## Sr2Ir4GeSb3 (P-4m2)
r²SCAN results
Sb 5s electron count per atom (filled states): 1.6
antimony 5s band centre (filled states only, Fermi level at zero): -10.50 eV
Sb 5p electron count per atom (filled states): 3.5
antimony 5p band centre (filled states only, Fermi level at zero): -4.29 eV